* W5Nb3 in Pmm2, #25: BLYP density of states within about 0.2 eV of the Fermi level 0.846 states/eV per atom
* CGe2Si5 in Pmm2, #25: DFT-LDA density of states within about 0.2 eV of the Fermi level 0.080 states/eV per atom
* MnFeGa2 in Fm-3m: r2SCAN meta-GGA density of states within about 0.2 eV of the Fermi level 0.537 states/eV per atom, mean Fermi velocity 4.896 10⁵ m/s, spin polarisation near the Fermi level -55.29 %, largest spin moment on one atom 3.577 μB
* AlZr2 in I4/mmm, #139: DFT-LDA density of states within about 0.2 eV of the Fermi level 0.839 states/eV per atom, mean Fermi velocity 3.863 10⁵ m/s
* Ga2In2N3As in Pmm2, #25, +1.2% equibiaxial strain in (010): r²SCAN-L density of states within about 0.2 eV of the Fermi level 0.101 states/eV per atom
* Y2Pd2PBiO2 in P4mm, #99: DFT (PBEsol) density of states within about 0.2 eV of the Fermi level 0.708 states/eV per atom
* NiCoBaAs2 in I-4m2, #119: HSE06 hybrid DFT (remark: doubtful: it relaxed to a cell whose proportions differ from the given one's by over 8%) density of states within about 0.2 eV of the Fermi level 0.405 states/eV per atom, spin polarisation near the Fermi level 7.29 %, shear modulus (Hill average) 38.24 GPa, Young's modulus (Hill average) 94.88 GPa, elastic constant C11 138.6 GPa, elastic constant C12 8.15 GPa
* Sc2PSe in P4/mmm: HSE06 hybrid DFT density of states within about 0.2 eV of the Fermi level 0.292 states/eV per atom, mean Fermi velocity 8.005 10⁵ m/s
* AlCu3 in I4/mmm, #139, in the Co3Al lattice: r2SCAN meta-GGA density of states within about 0.2 eV of the Fermi level 0.245 states/eV per atom, mean Fermi velocity 12.47 10⁵ m/s
* TaMo4 in I4/m: DFT-LDA density of states within about 0.2 eV of the Fermi level 0.496 states/eV per atom
* Re3Si4 in I4/mmm, #139, under an applied pressure of 8 GPa: rSCAN density of states within about 0.2 eV of the Fermi level 0.372 states/eV per atom
* Sn2In2Te5 in Cm: DFT-LDA density of states within about 0.2 eV of the Fermi level 0.349 states/eV per atom